First-principles data

- cubic perovskite CsCdF3, +2% biaxial strain in the (001) plane, other dimensions held: SevenNet-0 (machine-learned potential) lowest zone-centre optic mode frequency (negative when imaginary) 63.17 cm^-1